GaAs, complex formed by a substitutional Cu impurity at the Ga site and a substitutional B impurity at the Ga site, charge -1, Cs symmetry by HSE06 at r2SCAN's lattice → B–As separation averaged over 4 neighbours of the defect's boron atom (64-site supercell, single-k-point sampling) 2.162 Å